1. monoclinic C2 N2 Na2 O1 S1 (Pm): rVV10 volume 16.8 Å³ per atom
2. orthorhombic Co2 Si2 Ta1 Ti1 (Amm2): PBEsol volume 12.8 Å³ per atom